Q: What does WC give for cubic ScPtSn (No. 216)?
A: The ΔEf is -1.00 eV per atom.

Q: What does r2SCAN give for hexagonal KScTe2 (No. 194)?
A: The ΔEf is -1.49 eV per atom.

Task: estimate the r2SCAN result for La3LuAu4O4 (I4mm).
Answer: ΔEf -2.39 eV per atom

Task: estimate the PBEsol result for tetragonal CaMg2NP (No. 123).
Answer: ΔEf -0.89 eV per atom

Q: What does r2SCAN give for tetragonal ZnAg2TiS4 (No. 82)?
A: The ΔEf is -0.85 eV per atom.

Q: What does HSE06 give for LiRu (P-6m2) (remark: doubtful: it includes the strain energy of another functional's geometry)?
A: The ΔEf is 0.21 eV per atom.

Task: estimate the HSE06 result for monoclinic ordered Zr0.5Ti0.5Si2 (No. 12).
Answer: ΔEf -0.35 eV per atom

Q: What does PET-MAD-S 1.6 (machine-learned potential) give for monoclinic Cu2CdSiSe2Te2 (No. 5)?
A: The ΔEf is -0.35 eV per atom.